Computed values

r²SCAN run on Cd5SeS4 in #160 finished: refractive indices for light polarised (across c) = 2.391, refractive indices for light polarised (along c) = 2.384
r²SCAN run on BaHfGe2O7 in #5 finished: refractive indices for light polarised (at θ = 28° from z and φ = 180° from x) = 1.839, refractive indices for light polarised (along b) = 1.861, refractive indices for light polarised (at θ = 62° from z and φ = 0° from x) = 1.896
r²SCAN run on Zn4SeS3 in R3m finished: refractive indices for light polarised (across c) = 2.383, refractive indices for light polarised (along c) = 2.378
r²SCAN run on Al4(P2S6)3 in C2 finished: refractive indices for light polarised (at θ = 1° from z and φ = 0° from x) = 2.036, refractive indices for light polarised (along a) = 2.544, refractive indices for light polarised (along b) = 2.545
r²SCAN and r²SCAN+rVV10 run on Zn2SnSe4 in #82 finished: refractive indices for light polarised (across c) = 2.688, refractive indices for light polarised (along c) = 2.699
r²SCAN run on C6H8BKN4 in Cmc21 finished: refractive indices for light polarised (along a) = 1.634, refractive indices for light polarised (along b) = 1.602, refractive indices for light polarised (along c) = 1.575
r²SCAN run on MgGaAlTeSe3 in #1 finished: refractive indices for light polarised (at θ = 85° from z and φ = 52° from x) = 2.401, refractive indices for light polarised (at θ = 74° from z and φ = −39° from x) = 2.415, refractive indices for light polarised (at θ = 17° from z and φ = 158° from x) = 2.466
r²SCAN run on Li8N2Te in I41md finished: refractive indices for light polarised (across c) = 2.343, refractive indices for light polarised (along c) = 2.338
r²SCAN run on Ca2ZrF8 in #121 finished: refractive indices for light polarised (across c) = 1.505, refractive indices for light polarised (along c) = 1.516
r²SCAN run on BaSr2In2O6 in #107 finished: refractive indices for light polarised (across c) = 2.031, refractive indices for light polarised (along c) = 1.962
r²SCAN run on Mg2HgCdS4 in #121 finished: refractive indices for light polarised (across c) = 2.250, refractive indices for light polarised (along c) = 2.219
r²SCAN run on Na2PtS2 in Cmc21 finished: refractive indices for light polarised (along a) = 2.858, refractive indices for light polarised (along b) = 2.045, refractive indices for light polarised (along c) = 2.171
r²SCAN run on CaLaNS in #160 finished: refractive indices for light polarised (across c) = 2.526, refractive indices for light polarised (along c) = 2.406
r²SCAN run on LaTiTaO6 in #5 finished: refractive indices for light polarised (at θ = 60° from z and φ = 0° from x) = 1.994, refractive indices for light polarised (along b) = 2.198, refractive indices for light polarised (at θ = 30° from z and φ = 180° from x) = 2.231
r²SCAN run on La3AuSnS7 in #173 finished: refractive indices for light polarised (across c) = 2.671, refractive indices for light polarised (along c) = 2.632
r²SCAN run on ScNbPt2Sn2 in #31 finished: refractive indices for light polarised (along a) = 4.212, refractive indices for light polarised (along b) = 4.169, refractive indices for light polarised (along c) = 4.180
r²SCAN run on NaSrAs in #189 finished: refractive indices for light polarised (across c) = 2.701, refractive indices for light polarised (along c) = 2.693
r²SCAN run on chalcopyrite MgSiN2 finished: refractive indices for light polarised (across c) = 2.017, refractive indices for light polarised (along c) = 2.082
r²SCAN run on LuYO3 in C2 finished: refractive indices for light polarised (along b) = 1.950, refractive indices for light polarised (at θ = 47° from z and φ = 180° from x) = 1.951, refractive indices for light polarised (at θ = 43° from z and φ = 0° from x) = 1.953
r²SCAN run on Bi6ZrO8(PO4)2 in #5 finished: refractive indices for light polarised (at θ = 83° from z and φ = 180° from x) = 2.091, refractive indices for light polarised (along b) = 2.179, refractive indices for light polarised (at θ = 7° from z and φ = 0° from x) = 2.214
r²SCAN run on Ba3Sr3As4P2 in P-62m finished: refractive indices for light polarised (across c) = 2.496, refractive indices for light polarised (along c) = 2.983
r²SCAN run on Na4MgSi2Se6 in #5 finished: refractive indices for light polarised (at θ = 23° from z and φ = 0° from x) = 2.104, refractive indices for light polarised (at θ = 67° from z and φ = 180° from x) = 2.163, refractive indices for light polarised (along b) = 2.232
r²SCAN run on BiGaTeO6 in #149 finished: refractive indices for light polarised (across c) = 2.154, refractive indices for light polarised (along c) = 2.168
r²SCAN run on Mg3HgSe4 in #31 finished: refractive indices for light polarised (along a) = 2.281, refractive indices for light polarised (along b) = 2.254, refractive indices for light polarised (along c) = 2.285